DFT results

Calculations on AcH2F6 (C2/m) with r2SCAN shifted to the HSE06 gap yield a direct absorption onset at α = 1 μm⁻¹ of 4.23 eV, a calculated absorption onset relative to the band gap of 0.19 eV, a direct absorption onset at α = 10 μm⁻¹ of 4.50 eV, a direct contribution to the absorption coefficient at 589 nm of 0.00 per μm and a η_max of an ideal 0.5 μm thick solar cell (direct transitions only) of 0.0 %.
With r2SCAN+rVV10 shifted to the HSE06 gap, we obtain for rhombohedral KTlAl2Cl8 (R-3) a direct absorption onset at α = 1 μm⁻¹ of 6.61 eV, a calculated absorption onset relative to the band gap of 0.06 eV, a direct absorption onset at α = 10 μm⁻¹ of 6.65 eV, a direct contribution to the absorption coefficient at 589 nm of 0.00 per μm and a η_max of an ideal 0.5 μm thick solar cell (direct transitions only) of 0.0 %.
With r2SCAN+U shifted to the HSE06 gap, we obtain for trigonal La3Ga2CrO9 (P-3m1) a direct absorption onset at α = 1 μm⁻¹ of 4.29 eV, a calculated absorption onset relative to the band gap of 0.61 eV, a direct absorption onset at α = 10 μm⁻¹ of 5.72 eV, a direct contribution to the absorption coefficient at 589 nm of 0.00 per μm and a η_max of an ideal 0.5 μm thick solar cell (direct transitions only) of 0.0 %.
Calculations on tetragonal CdZnGa4S8 (P-4) with r2SCAN shifted to the HSE06 gap yield a direct absorption onset at α = 1 μm⁻¹ of 3.42 eV, a calculated absorption onset relative to the band gap of 0.02 eV, a direct absorption onset at α = 10 μm⁻¹ of 4.25 eV, a direct contribution to the absorption coefficient at 589 nm of 0.00 per μm and a η_max of an ideal 0.5 μm thick solar cell (direct transitions only) of 1.5 %.